Simulation summary

Q: What does r²SCAN+D3(BJ) give for AlBP₂ (#115) (remark: doubtful: the cell and its end members may not have kept one structure)?
A: The energy of mixing from BP and AlP in the F-43m structure is 280.0 meV/atom.